crystal	symmetry	system	functional	result
Au₄B	R3̄m, rhombohedral	-0.8% biaxial strain in the (0001) plane	MS-B86bl	density of states within about 0.2 eV of the Fermi energy 0.335 states/eV per atom
ordered PbGe₀.₂Sn₀.₈	R3m, rhombohedral	-	r2SCAN meta-GGA	E_form 0.15 eV per atom